Simulation summary

crystal & symmetry & case & method & result \\
\hline
RuIr₃O₈ & Cmmm & - & GGA-PBE & average volume per atom 10.9 A^3/atom \\
PdAg₂ZnAl₄ & Amm2 & -1.6% (010) biaxial strain & WC & average volume per atom 15.6 A^3/atom \\
RbCa4AsO3 & P-6m2 & - & MACE-MPA-0 (machine-learned potential) & E_form -1.97 eV/atom \\
Ir₂CoPtAl₄ & Cmmm & - & LDA & electronic density of states near the Fermi level (within about 0.2 eV) 0.472 states/eV per atom; spin polarization around the Fermi energy -5.51 %; largest atomic spin magnetic moment 0.449 μB \\